1. pristine amorphous Al$_2$O$_3$, reaction [C6H5N]H* + Ru(EtCp)2 → [C6H5N]Ru(EtCp)* + EtCpH (Ru(EtCp)2 = bis(ethylcyclopentadienyl)ruthenium) at a full inhibitor layer of aniline (bound by aniline → C6H6N* + H*; 2.7 per nm²), less one molecule per cell,, 1.11 nm² cell, gas at 10 Pa: transition-state theory on optB88-vdW//r²SCAN+rVV10 (remark: not checked against measurements; crowded by its periodic images; one patch of a glass that a learned potential made; with estimated vibrations) log10 of the net rate per site in s⁻¹, ignoring competing reactions (150 °C) -30.0, log10 of the net rate per site in s⁻¹, ignoring competing reactions (250 °C) -21.7, log10 of the net rate per site in s⁻¹, ignoring competing reactions (350 °C) -17.5
2. clean (10$\bar{1}$0) surface of ruthenium, reaction RuO4 → RuO3* + O*, 0.92 nm² cell, gas at 10 Pa: transition-state theory on optB88-vdW//r²SCAN+rVV10 (remark: r2SCAN+rVV10 missed its lab check on sticking probabilities; a bond of the adsorbed molecule is much longer than in the gas; a higher saddle may lie on the way; its electronic state is in doubt; other bonds change too; r2SCAN+rVV10's magnetism here may be an artefact; the product can fall back, so it assumes a further step that takes 1 s) log10 of the net rate per site in s⁻¹, ignoring competing reactions (150 °C) -2.8, log10 of the net rate per site in s⁻¹, ignoring competing reactions (250 °C) -2.2, log10 of the net rate per site in s⁻¹, ignoring competing reactions (350 °C) -1.8, log10 of the net rate per site in s⁻¹, ignoring competing reactions (450 °C) -1.5
3. α-cristobalite SiO2(101) with 4.9 single silanols per nm², reaction O-H* + HfCl4 → O-HfCl3* + HCl at a full inhibitor layer of (dimethylamino)trimethylsilane (bound by SiMe3(NMe2) + H* → SiC3H9* + C2H7N; 2.5 per nm²), less one molecule per cell,, 1.63 nm² cell, gas at 10 Pa: transition-state theory on rev-vdW-DF2//r²SCAN+rVV10 (remark: not checked against measurements; from a constrained structure, not a true saddle; with estimated vibrations) log10 of the net rate per site in s⁻¹, ignoring competing reactions (150 °C) 2.8, log10 of the net rate per site in s⁻¹, ignoring competing reactions (250 °C) 2.1, log10 of the net rate per site in s⁻¹, ignoring competing reactions (350 °C) 1.6
4. amorphous HfO$_2$ with 6.7 OH/nm², reaction [C5HF6O2]* + HfCl4 → Cl* + [C5HF6O2]HfCl3* at a full inhibitor layer of hexafluoroacetylacetone (enol) (bound by Hhfac + OH* → C5HO2F6* + H2O; 2.5 per nm²), less one molecule per cell,, 1.19 nm² cell, gas at 10 Pa: transition-state theory on optB88-vdW//r²SCAN+rVV10 (remark: not checked against measurements; a lower path may exist; from a constrained structure, not a true saddle; in the adsorbed product the ligand only bridges to the surface; one patch of a glass that a learned potential made; the product can fall back, so it assumes a further step that takes 1 s; the reference layer relaxed to a lower form; the top may be a constrained point on the way into the layer; the top of the way in, as none of the reaction's own was located; with estimated vibrations) log10 of the net rate per site in s⁻¹, ignoring competing reactions (150 °C) -3.9, log10 of the net rate per site in s⁻¹, ignoring competing reactions (250 °C) -3.3, log10 of the net rate per site in s⁻¹, ignoring competing reactions (350 °C) -4.5
5. W(110), with half a layer of O in threefold hollows (2×1), reaction Mo(CO)6 → Mo(CO)5* + CO*, 1.13 nm² cell, gas at 10 Pa: transition-state theory on r²SCAN+rVV10 (remark: this method missed its lab check on sticking probabilities; a bond of the adsorbed molecule is much longer than in the gas; the product can fall back, so it assumes a further step that takes 1 s) log10 of the net rate per site in s⁻¹, ignoring competing reactions (150 °C) 1.3, log10 of the net rate per site in s⁻¹, ignoring competing reactions (250 °C) -1.8, log10 of the net rate per site in s⁻¹, ignoring competing reactions (350 °C) -3.8, log10 of the net rate per site in s⁻¹, ignoring competing reactions (450 °C) -5.3
6. amorphous MoO3 with 4.1 OH per nm² (a model of molybdenum's native oxide), reaction C4H12NOSi* + H2 → C4H13NOSi + H* at a full inhibitor layer of bis(dimethylamino)dimethylsilane (bound by SiMe2(NMe2)2 + H* → SiC4H12N* + C2H7N; 2.0 per nm²), 1.46 nm² cell, gas at 10 Pa: transition-state theory on optB88-vdW//r²SCAN+rVV10 (remark: r2SCAN+rVV10 missed its lab check on layers' densities and losses; one patch of a glass that a learned potential made; with estimated vibrations) log10 of the net rate per site in s⁻¹, ignoring competing reactions (150 °C) -19.4, log10 of the net rate per site in s⁻¹, ignoring competing reactions (250 °C) -14.9, log10 of the net rate per site in s⁻¹, ignoring competing reactions (350 °C) -11.9, log10 of the net rate per site in s⁻¹, ignoring competing reactions (450 °C) -9.7
7. bare TiN(100) surface, reaction RuO4 → RuO4* (between the inhibitors) at a full inhibitor layer of 1-hexyne (bound by BuCCH → C6H9* + ½ H2; 5.6 per nm²), 1.78 nm² cell, gas at 10 Pa: transition-state theory on optB88-vdW//r²SCAN+rVV10 (remark: not checked against measurements; from a constrained structure, not a true saddle; its electronic state is in doubt; other bonds change too; the adsorbed precursor is ionized, so this holds only at about one per cell; the inhibitors move aside, over an unknown barrier; the top may be a constrained point on the way into the layer; with estimated vibrations) log10 of the net rate per site in s⁻¹, ignoring competing reactions (150 °C) 4.3, log10 of the net rate per site in s⁻¹, ignoring competing reactions (250 °C) 4.2, log10 of the net rate per site in s⁻¹, ignoring competing reactions (350 °C) 3.9
8. molybdenum (110) surface with an ordered (2×1) oxygen adlayer in three-fold hollows at half-monolayer coverage, reaction C4H9S* → C4H9* + S* at a full inhibitor layer of butanethiol (bound by BuSH → C4H9S* + ½ H2; 5.0 per nm²), 1.82 nm² cell: transition-state theory on optB88-vdW//r²SCAN+rVV10 (remark: r2SCAN+rVV10 missed its lab check on layers' densities and losses; the loss may only thin the layer; the product can fall back, so it assumes a further step that takes 1 s; the products may lie far above their lowest places; with estimated vibrations) log10 of the net rate per site in s⁻¹, ignoring competing reactions (150 °C) -5.1, log10 of the net rate per site in s⁻¹, ignoring competing reactions (250 °C) -4.2, log10 of the net rate per site in s⁻¹, ignoring competing reactions (350 °C) -3.6, log10 of the net rate per site in s⁻¹, ignoring competing reactions (450 °C) -3.2
9. clean (111) surface of rhodium, reaction MoCl5 → MoCl4* + Cl* at a full inhibitor layer of (dimethylamino)trimethylsilane (bound by SiMe3(NMe2) → SiC5H14N* + ½ H2; 2.0 per nm²), 0.99 nm² cell, gas at 10 Pa: transition-state theory on rev-vdW-DF2//r²SCAN+rVV10 (remark: not checked against measurements; an unconfirmed saddle; its electronic state is in doubt; r2SCAN+rVV10's magnetism here may be an artefact; the inhibitors move aside, over an unknown barrier; the product can fall back, so it assumes a further step that takes 1 s; with estimated vibrations) log10 of the net rate per site in s⁻¹, ignoring competing reactions (250 °C) -3.6, log10 of the net rate per site in s⁻¹, ignoring competing reactions (400 °C) -2.7, log10 of the net rate per site in s⁻¹, ignoring competing reactions (550 °C) -2.1
10. Si$_{0.5}$Ge$_{0.5}$(100) with Si–Ge dimers each carrying OH on the Si and H on the Ge, the OH alternating sides along the row, reaction O-[C3H9Si]* + MoCl5 → O-MoCl4* + [C3H9Si]Cl at a full inhibitor layer of (dimethylamino)trimethylsilane (bound by SiMe3(NMe2) + H* → SiC3H9* + C2H7N; 3.3 per nm²), less one molecule per cell,, 1.22 nm² cell, gas at 10 Pa: transition-state theory on rev-vdW-DF2//r²SCAN+rVV10 (remark: not checked against measurements; an electron may have moved between the precursor and the surface; one random arrangement of the alloy; with estimated vibrations) log10 of the net rate per site in s⁻¹, ignoring competing reactions (250 °C) -14.0, log10 of the net rate per site in s⁻¹, ignoring competing reactions (400 °C) -11.1, log10 of the net rate per site in s⁻¹, ignoring competing reactions (550 °C) -9.2
11. hydroxylated monoclinic ZrO2(-111), with 4.5 bridging OH per nm², reaction O-H* + Ru(EtCp)(dmpd) → O-Ru(dmpd)* + EtCpH (Ru(EtCp)(dmpd) = (2,4-dimethylpentadienyl)(ethylcyclopentadienyl)ruthenium), 1.33 nm² cell, gas at 10 Pa: transition-state theory on r²SCAN+rVV10 (remark: this method missed its lab check on sticking probabilities; crowded by its periodic images) log10 of the net rate per site in s⁻¹, ignoring competing reactions (150 °C) -15.0, log10 of the net rate per site in s⁻¹, ignoring competing reactions (250 °C) -11.2, log10 of the net rate per site in s⁻¹, ignoring competing reactions (350 °C) -8.6, log10 of the net rate per site in s⁻¹, ignoring competing reactions (450 °C) -6.8
12. hexagonal La$_2$O$_3$(0001) surface with a hydroxyl density of 10.0 OH/nm², reaction O-H* + Ru(tmm)(CO)3 → O-Ru(CO)3(tmm·H)* (Ru(tmm)(CO)3 = tricarbonyl(trimethylenemethane)ruthenium), 1.20 nm² cell, gas at 10 Pa: transition-state theory on r²SCAN+rVV10 (remark: this method missed its lab check on sticking probabilities; includes a rearrangement of the surface; the product can fall back, so it assumes a further step that takes 1 s; the saddle may be that of another motion; the slab has a lower form; the surface has many forms, and lower ones may exist; with estimated vibrations) log10 of the net rate per site in s⁻¹, ignoring competing reactions (150 °C) -11.6, log10 of the net rate per site in s⁻¹, ignoring competing reactions (250 °C) -12.3, log10 of the net rate per site in s⁻¹, ignoring competing reactions (350 °C) -12.7, log10 of the net rate per site in s⁻¹, ignoring competing reactions (450 °C) -13.0
13. native-oxide model for ruthenium consisting of a disordered RuO$_2$ layer on Ru(0001) with 3.8 OH per square nanometre, reaction Mo(NtBu)2(NMe2)2 → Mo(NtBu)2(NMe2)* + NMe2* (Mo(NtBu)2(NMe2)2 = bis(tert-butylimido)bis(dimethylamido)molybdenum), 1.57 nm² cell, gas at 10 Pa: transition-state theory on rev-vdW-DF2//r²SCAN+rVV10 (remark: this method missed its lab check on sticking probabilities; a structure isn't fully relaxed; includes a change of the surface's moments; its electronic state is in doubt; one patch of a glass that a learned potential made; the product can fall back, so it assumes a further step that takes 1 s; with estimated vibrations) log10 of the net rate per site in s⁻¹, ignoring competing reactions (150 °C) -9.6, log10 of the net rate per site in s⁻¹, ignoring competing reactions (250 °C) -5.5, log10 of the net rate per site in s⁻¹, ignoring competing reactions (350 °C) -4.3, log10 of the net rate per site in s⁻¹, ignoring competing reactions (450 °C) -5.4
14. bare Cu(111), reaction AlH3(NMe3) → AlH2(NMe3)* + H* (AlH3(NMe3) = trihydrido(trimethylamine)aluminium) at a full inhibitor layer of butanethiol (bound by BuSH → C4H9S* + ½ H2; 6.1 per nm²), 1.48 nm² cell, gas at 10 Pa: transition-state theory on rev-vdW-DF2//r²SCAN+rVV10 (remark: not checked against measurements; a surface atom is drawn up, over an unknown barrier; from a constrained structure, not a true saddle; the final products' energy is unknown; with estimated vibrations) log10 of the net rate per site in s⁻¹, ignoring competing reactions (150 °C) -37.0, log10 of the net rate per site in s⁻¹, ignoring competing reactions (250 °C) -30.0, log10 of the net rate per site in s⁻¹, ignoring competing reactions (350 °C) -25.1
15. amorphous Si3N4 with 4.3 NH2 and 4.3 NH per nm², reaction N-H* + HfCl4 → N-HfCl3* + HCl at a full inhibitor layer of octylphosphonic acid (bound by OctPO3H2 + NH2* → PC8H18O3* + NH3; 4.3 per nm²), less one molecule per cell,, 1.16 nm² cell, gas at 10 Pa: transition-state theory on HSE06-D3(BJ)//r²SCAN+rVV10 (remark: not checked against measurements; its edge-sharing tetrahedra may be unusually reactive; one patch of a glass that a learned potential made; the reference layer relaxed to a lower form; the slab has a lower form; with estimated vibrations) log10 of the net rate per site in s⁻¹, ignoring competing reactions (150 °C) -12.2, log10 of the net rate per site in s⁻¹, ignoring competing reactions (250 °C) -10.2, log10 of the net rate per site in s⁻¹, ignoring competing reactions (350 °C) -8.8
16. bare β-Mo2N(001), reaction HfCl4 → HfCl3* + Cl*, 1.44 nm² cell, gas at 10 Pa: transition-state theory on r²SCAN+rVV10 (remark: this method missed its lab check on sticking probabilities; r2SCAN+rVV10's magnetism here may be an artefact; the product can fall back, so it assumes a further step that takes 1 s; the product is barely a minimum; the slab has a lower form) log10 of the net rate per site in s⁻¹, ignoring competing reactions (150 °C) -9.1, log10 of the net rate per site in s⁻¹, ignoring competing reactions (250 °C) -7.2, log10 of the net rate per site in s⁻¹, ignoring competing reactions (350 °C) -5.9, log10 of the net rate per site in s⁻¹, ignoring competing reactions (450 °C) -4.9
17. bare C54-TiSi2(001), reaction Hf(MeCp)2Me2 → Hf(MeCp)2Me* + Me* (Hf(MeCp)2Me2 = dimethylbis(methylcyclopentadienyl)hafnium), 1.57 nm² cell, gas at 10 Pa: transition-state theory on r²SCAN+rVV10 (remark: this method missed its lab check on sticking probabilities; includes a rearrangement of the surface; other bonds change too; the product can fall back, so it assumes a further step that takes 1 s; the saddle may be that of another motion; the slab has a lower form) log10 of the net rate per site in s⁻¹, ignoring competing reactions (150 °C) 2.6, log10 of the net rate per site in s⁻¹, ignoring competing reactions (250 °C) 2.0, log10 of the net rate per site in s⁻¹, ignoring competing reactions (350 °C) 0.8, log10 of the net rate per site in s⁻¹, ignoring competing reactions (450 °C) -1.3